First-principles data

## crystal of GaAs grown at anion share 0.1 and a temperature of 670 °C, with beryllium doping of 10^16.91 per cm³
VASP (PBEsol with hybrid band edges) results
log10 of the holes per cm³: 16.89
log10 of the solubility per cm³: 19.07
supersaturation: -0.811 eV